Calculations on H at an interstitial site (H_{i}) in orthorhombic perovskite LaO3Tm (growth conditions giving the lowest defect formation energy) with r2SCAN with HSE06 band edges (remark: further charges may be stable) yield a formation energy with Fermi level in mid gap of 1.40 eV. With r2SCAN+rVV10, we obtain for CrSe3 (P21/c) an exfoliation energy of 20.5 meV/Å², an exfoliation energy of 70 meV/atom, a layer ionisation energy of 5.95 eV and a layer electron affinity of 4.87 eV.